MACE-MPA-0 (machine-learned potential) run on Mn5Ir (Cmmm) finished: cell volume per atom = 12 Å3/atom
SCAN run on orthorhombic CO₆Si₂ (C222) finished: conduction-band effective mass = 0.54 m_0
PET-MAD-S 1.6+D3(BJ) (machine-learned potential) run on stannite Cu2CdGeSe4 (I-42m) finished: cell volume per atom = 23 Å3/atom
PBEsol run on tetragonal Ag₂O₄Sc (I4₁/a), -0.75% uniaxial strain along [001] (remark: doubtful: the average over energy may be far from the value at the Fermi level itself, and can even change the other way) finished: electronic DOS in a window of about ±0.4 eV centered on the Fermi energy = 0.500 states/eV per atom